Computed values

With HSE06, we obtain for Sn4BiAsP in P21/m (remark: doubtful: it includes the strain energy of another functional's geometry) an energy of mixing ΔE_mix (reference states: Sn4BiP2 and Sn4BiAs2, both in space group R-3m) of 0.024 meV/atom.